Simulation summary

CsKAg2F6 in I422 by LDA (VWN) (remark: doubtful: it includes the strain energy of another functional's geometry) => enthalpy of mixing ΔH_mix from the I4/mcm end members CsAgF3 and KAgF3 3.278 meV per atom